- non-crystalline TiO2 with 4.1 surface OH groups per square nanometer, H2O adsorbed on a full inhibitor layer of bis(dimethylamino)dimethylsilane (bound by SiMe2(NMe2)2 + H* → SiC4H12N* + C2H7N; 2.0 per nm²), lateral cell area: 1.46 nm²: transition-state theory on HSE06-D3(BJ)//r2SCAN+rVV10 (remark: r2SCAN+rVV10 missed its lab check on layers' densities and losses; one patch of a glass that a learned potential made) Arrhenius activation energy of molecular desorption (250 °C) 0.55 eV, log10 of the rate constant of molecular desorption in s⁻¹ (150 °C) 10.2, log10 of the rate constant of molecular desorption in s⁻¹ (250 °C) 11.4, log10 of the rate constant of molecular desorption in s⁻¹ (350 °C) 12.3, log10 of the rate constant of molecular desorption in s⁻¹ (450 °C) 12.9
- Al2O3 on SiO2/Si(001), O atom (bonded to 2 Si at 1.62 to 1.63 Å with an angle of 114°; 1.9 Å into the amorphous SiO2 from the SiO2/Al2O3 interface nearest the channel's upper face) in a stack: hybrid DFT (HSE06) (remark: one small model of the interface) intrinsic-atomic-orbital (IAO) charge of O (ground state) -0.91 e
- baddeleyite-type hafnia, (Ti_Hf + v_O) complex, charge +1, spin 1/2, on the O site with 3 Hf at a mean 2.08 Å, about C1 symmetry, nucleus: Hf with 7 O at 2.04 to 2.24 Å, 3.43 Å from the atom with the most spin: r2SCAN on HSE06 geometries (remark: hardly checked against measurements for such a metal; the isotropic part lacks core polarization) isotropic ¹⁷⁷Hf hyperfine coupling a 6.16 MHz, axial ¹⁷⁷Hf hyperfine coupling b (A∥ = a + 2b) 0.21 MHz
- Mo_Hf point defect in suspended monolayer 1T-HfS2: hybrid DFT (HSE06) most stable charge with Fermi level in mid gap -1 e, highest stable charge 1 e, lowest stable charge -1 e
- dissociative electron attachment to gas-phase ZnH(OH) yielding Zn(OH)⁻ + H: r2SCAN-D4//ωB97X-D3(BJ) (remark: not checked against measurements) thermochemical threshold energy at 0 K 1.93 eV
- low-density amorphous structure of InGaZnO4 at 5.53 grams per cubic centimetre, O atom (bonded to 3 Ga; 3.93 Å from the defect) at an O vacancy (charge +2; the missing O was bonded to 1 Ga and 2 Zn; nearest metals Zn at 2.2 Å, Ga at 2.3 Å, Zn at 2.5 Å, Zn at 3.1 Å and Ga at 3.7 Å): HSE06 on r2SCAN geometries (remark: such values missed their lab check; a learned potential made the glass) quadrupole coupling C_Q of ¹⁷O 4.77 MHz
- α-AlF3(01-12) with an added AlF3 monomer, added Al atom (originally bonded to 5 F) carrying 1 Br (the surface has 1 F fewer), lateral cell area of 1.92 nm²: r2SCAN+rVV10 Bader charge of the Al atom 2.58 e, outward displacement of the Al atom 0.04 Å, length of the Al atom's shortest bond to the surface 1.83 Å, number of the Al atom's remaining bonds to the surface 4
- amorphous In-Ga-Zn oxide (In:Ga:Zn = 3:1:2), O atom (bonded to 1 In, 1 Ga and 2 Zn; 2.22 Å from the defect) at interstitial H (charge -1; as H on metal; nearest metals Zn at 1.8 Å, In at 1.8 Å, Ga at 2.3 Å, Zn at 2.6 Å and In at 3.5 Å): LAK on r2SCAN geometries (remark: such values missed their lab check; a learned potential made the glass; usually not the lowest form at this charge) quadrupole coupling C_Q of ¹⁷O -2.86 MHz
- BN (F-43m), interstitial B, charge +2, spin 1/2, about C3v symmetry, nucleus: N with 4 B at 1.57 Å, 2.26 Å from the atom with the most spin: DD-PBE0 on HSE06 geometries (remark: this charge is never the stable one) isotropic ¹⁴N hyperfine coupling a 17.2 MHz, axial ¹⁴N hyperfine coupling b (A∥ = a + 2b) 0.48 MHz, quadrupole coupling eQVzz/h of ¹⁴N -0.31 MHz, net spin on the atom (in its Voronoi cell) 0.013 electrons
- substitutional sodium on an tantalum site in a-Cu50Ta50, mean of the per-site values: DFT (r2SCAN) (remark: not checked against measurements; a learned potential made the glass; only 2 sites gave a value) substitution energy (against bulk Na and bulk Ta) 2.61 eV
- reaction cyclo[CCHCHCHCHCH]* → CHCHCHCHCHC* on Si-terminated tetragonal MoSi2(112): harmonic transition-state theory on rev-vdW-DF2 (remark: this method missed its lab check on barriers; the surface itself rearranges; a much lower path may exist) log10 of the forward rate constant in s⁻¹ (200 °C) -11.4, log10 of the forward rate constant in s⁻¹ (300 °C) -7.3, log10 of the forward rate constant in s⁻¹ (400 °C) -4.4, log10 of the backward rate constant in s⁻¹ (300 °C) -0.6
- Ti (P63/mmc), interstitial O, most stable site, O next to 6 Ti: DFT (r2SCAN) (remark: rough, from a coarse k-mesh) relaxation volume 3.8 Å³
- amorphous In-Ga-Zn-O (In:Ga:Zn = 5:1:3), O atom (neighbours Ga at 1.80 Å (which has 4 O), In at 2.13 Å (5 O), In at 2.15 Å (5 O); 3.21 Å from the defect) at an O vacancy (charge +1; the missing O was bonded to 3 In and 1 Zn; nearest metals Zn at 1.8 Å, In at 2.1 Å, In at 2.2 Å, In at 2.8 Å and Zn at 3.0 Å): HSE06 on r2SCAN geometries (remark: not checked against measurements; a learned potential made the glass; it may ionize in a larger cell; this form is never the stable one in HSE06) isotropic ¹⁷O hyperfine coupling -70.4 MHz, principal ¹⁷O hyperfine value (smallest in size) -64.6 MHz, principal ¹⁷O hyperfine value (middle in size) -64.6 MHz, principal ¹⁷O hyperfine value (largest in size) -82.0 MHz
- Si3N4 on Si(001), N atom (bonded to 3 Si at 1.76 to 1.80 Å; 0.4 Å into the Si from the interface) in a stack: HSE06 ΔSCF (remark: atoms' shifts narrowly missed their lab check; one small model of the interface; includes this model's interface dipole) core-level N 1s binding-energy shift (relative to the mean line inside the amorphous Si3N4) -0.29 eV
- interstitial-site N at the 70° asymmetric boundary joining (10 -6 -4 1) and (8 -6 -2 -9) grain surfaces in Ru (hcp), ML-potential energy ranking 67 of 130 (1 = lowest energy), solute loading 0.99 atoms per nm²: PBEsol + Landauer transport (remark: the same calculation in r2SCAN missed its lab check on pure metals' clean boundaries) specific resistance added to the clean boundary's 0.060 fΩ m², specific resistance 0.823 fΩ m², mean electron reflection probability (incident from the (10 -6 -4 1) grain) 53.6 %, mean electron reflection probability (incident from the (8 -6 -2 -9) grain) 59.2 %, Landauer conductance per area 0.6850 ×10¹⁵ S/m²
- Si dangling bond back-bonded to two N and one O near the Si4O5N2/Si(001) interface, 1.9 Å into the amorphous Si4O5N2 from interface 1, total charge 0, reaction: Si-H + H′2 → Si-H′ + HH′: DFT (r2SCAN) (remark: one path at one site in one model; only H's modes are counted; not checked against measurements) zero-point correction to the forward barrier (with hydrogen) 0.063 eV, zero-point correction to the forward barrier (with deuterium) 0.045 eV, zero-point correction to the reverse barrier (with hydrogen) 0.088 eV, zero-point correction to the reverse barrier (with deuterium) 0.062 eV, zero-point correction to the reaction energy (with hydrogen) -0.025 eV, zero-point correction to the reaction energy (with deuterium) -0.017 eV